First-principles data

Formula & Symmetry & System & measured & Functional & Result \\
\hline
W$_{4}$VTa$_{3}$ & P4/mmm & - & - & r2SCAN & a 3.193 angstrom; unit-cell parameter c 12.73 angstrom; volumetric mass density 17.00 g/cm3; mean nearest-neighbour distance 2.749 angstrom; shortest nearest-neighbor distance 2.703 angstrom \\
Mg2Sc3Hf & P4/mmm & Cu substituting for Mg, 1 in 8 & - & r2SCAN & a 3.248 angstrom; unit-cell parameter c 12.96 angstrom; mean distance between the dopant and its 12 nearest neighbours 3.104 angstrom; relative variation of the volume per atom -2.562 % \\
pyrochlore Ir$_{2}$Y$_{2}$O$_{7}$ & - & F atom occupying an O lattice site (next to 2 Ir), 1 of 28 replaced & - & r2SCAN & a 10.17 angstrom; mean distance between the dopant and its 2 nearest neighbours 2.105 angstrom; relative variation of the volume per atom 0.461 % \\
wolframite-type WMgO$_{4}$ & P2/c & Mo atom occupying a Mg lattice site, 1 of 4 replaced & - & r2SCAN & a 4.690 angstrom; length of lattice vector b 5.682 angstrom; unit-cell parameter c 4.989 angstrom; mean distance between the dopant and its 6 nearest neighbours 2.093 angstrom; relative variation of the volume per atom 1.383 % \\
ReNb$_{2}$TaS$_{8}$ & Imm2 & P atom occupying a S lattice site (site 3 of 4), 1 of 16 replaced & - & r²SCAN+D3(BJ) & a 3.273 angstrom; length of lattice vector b 23.96 angstrom; unit-cell parameter c 5.669 angstrom; mean distance between the dopant and its 3 nearest neighbours 2.450 angstrom; relative variation of the volume per atom -0.600 % \\
HfY$_{2}$P$_{3}$ & P$\bar{3}$m1 & - & - & r2SCAN & a 3.886 angstrom; unit-cell parameter c 9.601 angstrom \\
Cd$_{5}$MgS$_{4}$Te$_{2}$ & Cm & Au atom occupying a Cd lattice site (site 3 of 5), 1 of 15 replaced & - & r2SCAN & a 15.98 angstrom; length of lattice vector b 4.212 angstrom; unit-cell parameter c 10.28 angstrom; mean distance between the dopant and its 4 nearest neighbours 2.688 angstrom; relative variation of the volume per atom -0.663 % \\
B11 AuTi & - & - & a = 3.33 Å (TiCu type (B11), room-temperature phase) & r2SCAN & a 3.325 angstrom; unit-cell parameter c 6.090 angstrom \\